Computed values

transition-state theory on r2SCAN+rVV10 (no better than guessing on published processes) run on adsorbate-free W(110) against non-crystalline Si3N4 with 4.3 NH2 and 4.3 NH per square nanometre, initial uptake of tetrakis(dimethylamido)hafnium after the inhibitor hexafluoroacetylacetone (enol) (100 Pa; a layer with a one-molecule gap in each cell wherever it stays), precursor at 10 Pa (remark: this method missed its lab check on sticking probabilities; first steps on ideal surfaces, not a film's selectivity; one patch of a glass that a learned potential made; the slab has a lower form; this approach missed its lab check on selectivity; uptake on Si3N4 may be too low; uptake on W(110) may be too high) finished: log10(R_W(110)/R_Si3N4) for uptake at 150 °C = 2.6, log10(R_W(110)/R_Si3N4) for uptake at 250 °C = 3.7, log10(R_W(110)/R_Si3N4) for uptake at 350 °C = 3.5